DFT results

Cd4SeTe6Zn3 (space group R3m) | PBE | electron effective mass: 0.06 m0
GeSi2O6 (space group C222) | PW91 | electron effective mass: 0.56 m0
Cd6S3Se2Te (space group Cm) | PBE | electron effective mass: 0.08 m0
BiI6Sb, two-dimensional structure, εxx = +2%, other strain components zero, x ∥ shortest lattice vector | PBE | electron effective mass: 0.56 m0
S2SnZn (space group P-6m2) | rev-vdW-DF2 | electron effective mass: 0.91 m0
ordered GaP0.25As0.75 (space group Pc), (010) plane strained biaxially by +3% | r²SCAN | electron effective mass: 0.05 m0 [experiment: GaP0.25As0.75 (alloy, F-43m): electron mass = 0.15 m_e (5.7e+18 carriers per cm³, 300 K, n-type, reflectivity and Faraday rotation)]
YGaAl2N4 (space group P3m1) | PW91 | electron effective mass: 0.23 m0
ClIn5S5 (space group P21/m), (001) plane strained biaxially by +2.25% | PBE (remark: doubtful: the k-points may have missed a band edge, or a crossing of bands) | electron effective mass: 0.49 m0
ilmenite CdTiO3 (space group R-3) | rev-vdW-DF2 | electron effective mass: 2.08 m0
GeN8Si4Sn (space group Pm), -3% equibiaxial strain in (001), other strain components zero | GFN1-xTB (tight binding) (remark: doubtful) | electron effective mass: 1.71 m0
Br4NaP (space group Cmcm) | PBE+D3(BJ) | electron effective mass: 1.26 m0
Ba3ZrHf2O9 (space group Cmmm) | PBE | electron effective mass: 0.50 m0
Br5Cs3Mg (space group I4/mcm) | PBEsol+U | electron effective mass: 0.34 m0
B1 FRb | AM05 | electron effective mass: 0.49 m0
GePbS2 (space group Pmc21), under uniaxial strain of -1.5% in the [100] direction, other dimensions fixed | rev-vdW-DF2 | electron effective mass: 0.32 m0
MgSe8Y4Zn (space group F-43m), pressure: 2 GPa | PBE | electron effective mass: 0.23 m0